compound & space group & case & theory & remark & result & experiment \\
\hline
V2MoAl & P42/mmc & Ta substituting for Mo, 1 in 8 & DFT (r2SCAN) & - & D(E) averaged from about 0.4 eV below to about 0.4 eV above E$_{F}$ 1.144 states/eV per atom & - \\
In$_{4}$AlGaP$_{4}$Sb$_{2}$ & Cm & - & HSE06@PBE & - & calculated bandgap 1.12 eV & - \\
Cd1 Pb3 S1 Se1 Te2 & Fmmm & - & DFT (r2SCAN) & - & mean bond length at the Cd site for 6-fold coordination 3.151 angstrom & - \\
MgZrGa$_{2}$ & P4/mmm & - & optB88-vdW & - & D(E) averaged from about 0.4 eV below to about 0.4 eV above E$_{F}$ 0.334 states/eV per atom & - \\
Pb$_{2}$CdS$_{3}$(100) surface & Imm2 & 8.4 Å thin film & hybrid DFT (HSE06) & - & ionization energy 5.19 eV & - \\
Mg$_{3}$Zr$_{4}$(0001) surface & P6$_{3}$/m & 5.0 Å thin film & hybrid DFT (HSE06) & - & vacuum work function 3.79 eV & - \\
Ca3Ni4Cu4 & I-42m & Fe substituting for Cu, 1 in 12 & hybrid DFT (HSE06) & doubtful: it includes the strain energy of another functional's geometry & substitutional energy 0.19 eV & - \\
ScAgH4Cr2O10 & P-1 & neutral H interstitial, 36-atom cell & AM05 & doubtful: differences from other cells or methods may come from unequal k-meshes, smearings or other settings & highest spin moment of any atom 0.803 Bohr magnetons & - \\
La$_{2}$AgCu & Pmn2$_{1}$ & Au replacing Ag, 1 in every 8 substituted & SG4 & - & D(E) averaged from about 0.4 eV below to about 0.4 eV above E$_{F}$ 0.964 states/eV per atom & - \\
BaLaTe$_{2}$ & P6$_{3}$/mmc & neutral La self-interstitial, 32-atom host supercell, chemical potentials taken from the elemental phases & PET-OMAD-S (machine-learned potential) & - & ΔE$_{f}$ 2.27 eV & - \\
CaCu$_{2}$Zn$_{9}$ & P6/mmm & neutral Zn vacancy defect (8-fold site), calculated in a cell of 36 atoms & DFT-PBEsol & - & D(E) averaged from about 0.4 eV below to about 0.4 eV above E$_{F}$ 0.282 states/eV per atom & - \\
BeCdGeO$_{4}$ & I-4 & In replacing Ge, 1 in every 5 substituted & DFT-PBEsol & - & net μ$_{spin}$ per cell 1 Bohr magnetons; highest spin moment of any atom 0.142 Bohr magnetons & - \\
Y$_{6}$SbP$_{2}$S$_{3}$ & C2/m & - & AM05 & doubtful: it includes the strain energy of another functional's geometry & ΔH$_{f}$ -1.83 eV per atom & - \\
monoclinic Cu$_{2}$SiS$_{3}$(010) surface & Cc & 5.5 Å thin film & hybrid DFT (HSE06) & - & ionization energy 6.05 eV & - \\
RhSn$_{4}$(001) surface & I4$_{1}$/acd & 5.8 Å thin film & DFT (r2SCAN) & - & D(E) averaged from about 0.2 eV below to about 0.2 eV above E$_{F}$ 0.507 states/eV per atom & - \\
Gd2SiO5 & P21/c & Al substituting for Si, 1 in 4 & HISS & - & calculated width of the largest electronic gap close to E$_{F}$ 4.912 eV; calculated E$_{gap}$ (HOMO-LUMO) 1.938 eV; net μ$_{spin}$ per cell 55 Bohr magnetons; highest spin moment of any atom 6.938 Bohr magnetons & undoped Gd2SiO5 (monoclinic, P21/c): band gap 5.95 eV (single crystal) \\
HfRhNi2 & P4/mmm & Pd substituting for Rh, 1 in 8 & SevenNet-l3i5 (machine-learned potential) & - & substitutional energy 0.10 eV & - \\
MgZn$_{3}$SeTe$_{3}$ & Cm & - & PET-OMAD-S (machine-learned potential) & - & K$_{0}$ 47 GPa & - \\
YHfCu$_{4}$(110) surface & P4/mmm & 9.4 Å thin film & SG4 & - & vacuum work function 3.68 eV & - \\
WReS$_{4}$ & P-1 & 2D form, 1 monolayer & rev-vdW-DF2 & - & ionization energy 5.86 eV & - \\
cobaltite (cobalt sulfarsenide) & - & - & DFT (LDA) & doubtful: it includes the strain energy of another functional's geometry & ΔH$_{f}$ -0.63 eV per atom & - \\
TiRuFeGe & F-43m & - & DFT (r2SCAN) & - & mean atomic volume 12.9 Å³/atom & - \\
CuPt$_{3}$Co$_{4}$O$_{8}$ & R-3m & - & PET-OMAD-S (machine-learned potential) & - & mean atomic volume 9.9 Å³/atom & - \\
galena (lead sulfide) & Fm-3m & - & DFT-PBEsol & - & K$_{0}$ 60 GPa & bulk modulus 62.8 GPa (rocksalt (B1)) \\